Calculations on As2 Ca2 O1 Sr2 (Cmm2, no. 35) ((100) biaxial strain, ε = +1%) with PBE0@PBE yield a calculated min. direct gap of 2.852 eV.

With PBE0, we obtain for HfSiO4 (hafnium silicate) (Cmmm, no. 65) a calculated min. direct gap of 4.247 eV.

With GW (G0W0@PBE), we obtain for Ca1 Cd1 S3 Zn1 (P3m1, no. 156) a calculated min. direct gap of 2.542 eV.

Calculations on ordered Hf0.25Ti0.75O2 (P2, no. 3) with HSEsol yield a calculated min. direct gap of 4.165 eV.